Computed values

Formula, Space group, System, Method, E_surf [J/m2]
LuZrOs2, Fm-3m, (111) surface, r2SCAN meta-GGA, 2.61
BaTh₂N₃(0001) surface, P-3m1, alternate slab termination, DFT (PBE), 0.83